First-principles data

## RbCsFCl (P4mm), +1% uniaxial strain along [110]
SevenNet-l3i5 (machine-learned potential) results
E(ε) − E(0): 0.286 meV per atom
σ_uniaxial (tensile > 0): 0.254 GPa

## Ga2TeSe (R3m), +1% biaxial strain in the (0001) plane
SevenNet-0+D3(BJ) (machine-learned potential) results
E(ε) − E(0): 1.237 meV per atom
average in-plane stress (tensile positive): 0.726 GPa

## wurtzite aluminum phosphide (P63mc), +3% uniaxial strain along [11-20], other dimensions held
DFT-LDA results
E(ε) − E(0): 8.557 meV per atom
σ_uniaxial (tensile > 0): 4.471 GPa

## ZrO2 (Pca21), +1% biaxial strain in the (001) plane, other dimensions held
PET-OMAD-S (machine-learned potential) results
E(ε) − E(0): 3.476 meV per atom
average in-plane stress (tensile positive): 4.824 GPa

## ordered Ga0.5Al0.5N (P3m1), +3% biaxial strain in the (0001) plane
DFT (PBEsol) results
E(ε) − E(0): 25.32 meV per atom
average in-plane stress (tensile positive): 11.90 GPa

## ordered TiTa1.5Nb1.5C2 (P3m1), -1.5% uniaxial strain along [0001]
optB88-vdW results
E(ε) − E(0): 3.411 meV per atom
σ_uniaxial (tensile > 0): -5.670 GPa

## ordered Ba1.5Sr0.5Bi (Immm), +1.5% biaxial strain in the (010) plane, other dimensions held
PET-OMat-S (machine-learned potential) results
E(ε) − E(0): 3.264 meV per atom
average in-plane stress (tensile positive): 0.742 GPa

## ordered Hf0.5Zr0.5TeSe, two-dimensional (2D) nanosheet, +1.6% biaxial strain in its plane
WC results
remark: doubtful
E(ε) − E(0): 5.081 meV per atom

## ordered W0.5Mo0.5Se1.5Te0.5 (P3m1), +1% biaxial strain in the (0001) plane
PET-MAD-S 1.6+D3(BJ) (machine-learned potential) results
E(ε) − E(0): 2.427 meV per atom
average in-plane stress (tensile positive): 1.758 GPa

## ordered W0.5Mo0.5SSe, two-dimensional (2D) nanosheet, +2.25% biaxial strain in its plane
Stillinger-Weber (force field) results
E(ε) − E(0): 12.86 meV per atom
average in-plane stress (tensile positive): 2.917 N/m

## InZnScO4 (R3m), -2.4% uniaxial strain along [11-20], other dimensions held
DFT (PBEsol) results
E(ε) − E(0): 5.854 meV per atom
σ_uniaxial (tensile > 0): -6.334 GPa

## RuTiSr2O6 (I4/m), +0.5% biaxial strain in the (001) plane
MACE-MPA-0 (machine-learned potential) results
E(ε) − E(0): 0.455 meV per atom
average in-plane stress (tensile positive): 1.157 GPa

## Ta5N6 (P63/mcm), -0.8% uniaxial strain along [11-20]
DFT (PBE) results
E(ε) − E(0): 1.013 meV per atom
σ_uniaxial (tensile > 0): -3.536 GPa

## ScLiBa2O4 (P4/mmm), -0.5% biaxial strain in the (001) plane
rigid-ion Morse (force field) results
E(ε) − E(0): 0.406 meV per atom
average in-plane stress (tensile positive): -0.724 GPa

## Ti2ZrBa3O9 (P4/mmm), +0.5% biaxial strain in the (001) plane
DFT (PBEsol) results
E(ε) − E(0): 0.602 meV per atom
average in-plane stress (tensile positive): 1.729 GPa

## Co2Fe2Mn (Fmmm), +0.75% biaxial strain in the (001) plane
MACE-MPA-0 (machine-learned potential) results
remark: doubtful: it relaxed to a cell whose proportions differ from the given one's by over 8%
E(ε) − E(0): 0.941 meV per atom
average in-plane stress (tensile positive): 1.734 GPa

## antifluorite Li2Se (Fm-3m), +0.5% biaxial strain in the (110) plane
r2SCAN meta-GGA results
E(ε) − E(0): 0.158 meV per atom
average in-plane stress (tensile positive): 0.402 GPa

## CdPbCs2Cl6 (P4/mmm), +0.5% biaxial strain in the (001) plane
PET-MAD-S 1.6+D3(BJ) (machine-learned potential) results
E(ε) − E(0): 0.320 meV per atom
average in-plane stress (tensile positive): 0.311 GPa

## ordered Si0.5Ge0.5 (Ama2), +1% uniaxial strain along [010]
GFN1-xTB (tight binding) results
E(ε) − E(0): 0.568 meV per atom
σ_uniaxial (tensile > 0): 0.790 GPa

## ordered SnS0.2Te0.8 (I4/mmm), +0.75% uniaxial strain along [001]
PET-OMAD-S (machine-learned potential) results
E(ε) − E(0): 0.608 meV per atom
σ_uniaxial (tensile > 0): 0.871 GPa

## ordered W0.5Mo0.5Te2 (P-3m1), +1.5% biaxial strain in the (0001) plane, other dimensions held
rev-vdW-DF2 results
remark: doubtful
E(ε) − E(0): 5.280 meV per atom

## TiHfN (Cmmm), +3.6% uniaxial strain along [001], other dimensions held
PET-OMat-S (machine-learned potential) results
E(ε) − E(0): 21.28 meV per atom
σ_uniaxial (tensile > 0): 12.85 GPa

## ordered Ge0.875Si0.125 (Amm2), +6.75% shear strain between [001] and [100]
PET-OMAD-S (machine-learned potential) results
E(ε) − E(0): 16.24 meV per atom
shear stress component: 3.362 GPa

## w-BN (P63mc), +1.5% biaxial strain in the (0001) plane, other dimensions held
PET-OMAD-S (machine-learned potential) results
E(ε) − E(0): 8.288 meV per atom
average in-plane stress (tensile positive): 14.50 GPa

## ordered PbSe0.5Te0.5 (Pmc21), +3% biaxial strain in the (100) plane, other dimensions held
GFN1-xTB (tight binding) results
E(ε) − E(0): 12.41 meV per atom
average in-plane stress (tensile positive): 2.014 GPa

## Ni3PdSi4 (Pm), +1% biaxial strain in the (100) plane
GFN1-xTB (tight binding) results
remark: doubtful: it relaxed to a cell whose proportions differ from the given one's by over 8%
E(ε) − E(0): 1.162 meV per atom
average in-plane stress (tensile positive): 1.033 GPa

## AlNb3C2 (P63/mmc), -1% uniaxial strain along [0001]
MACE-MPA-0 (machine-learned potential) results
E(ε) − E(0): 1.189 meV per atom
σ_uniaxial (tensile > 0): -2.754 GPa

## gallium arsenide, -3% uniaxial strain along [111]
GFN1-xTB (tight binding) results
E(ε) − E(0): 5.864 meV per atom
σ_uniaxial (tensile > 0): -2.711 GPa

## HfSnS2Se2 (P3m1), -1.2% biaxial strain in the (0001) plane
DFT-LDA results
E(ε) − E(0): 3.374 meV per atom
average in-plane stress (tensile positive): -1.965 GPa

## ordered HfSn0.5Si0.5O4 (Cmm2), -1.5% biaxial strain in the (010) plane
MACE-MPA-0 (machine-learned potential) results
E(ε) − E(0): 8.498 meV per atom
average in-plane stress (tensile positive): -8.206 GPa

## nickel, +1.5% biaxial strain in the (111) plane
MEAM (force field) results
E(ε) − E(0): 5.812 meV per atom
average in-plane stress (tensile positive): 5.457 GPa

## tantalum phosphide (I41md), +3.38% shear strain between [100] and [001]
DFT (PBEsol) results
E(ε) − E(0): 6.253 meV per atom
shear stress component: 3.949 GPa